Calculated properties

With a mean-field microkinetic model on rev-vdW-DF2 (worse than guessing on published processes), we obtain for SiH4-based thermal ALD of iridium on Ir(211) from the acetylacetonate precursor Ir(C2H4)2(acac) (doses: 10 Pa for 2 s then 100 Pa for 10 s, with 5 s purges, acac: acetylacetonate) (remark: this model missed its lab check; every site acts as a step edge in the model; the model has no sink for the precursor's carbon, so any that stays limits growth; no growth of Ir, with solid SiC favoured; that may be false, as this functional puts deposition too far uphill) a net Ir growth per cycle at 100 °C of 0.00 atoms/nm², a net Ir growth per cycle at 200 °C of 0.00 atoms/nm², a net Ir growth per cycle at 300 °C of 0.00 atoms/nm² and a net Ir growth per cycle at 400 °C of 0.00 atoms/nm².